Calculated properties

Q: What does LAK on r2SCAN geometries give for a Zn atom (bonded to 3 O at 1.87 to 1.96 Å) in InGaZnO4 in a low-density amorphous state at 5.24 g/cm³ (pristine, quenched model 3) (remark: such values missed their lab check; a learned potential made the glass)?
A: The ⁶⁷Zn NMR quadrupolar coupling parameter C_Q is 47.0 MHz.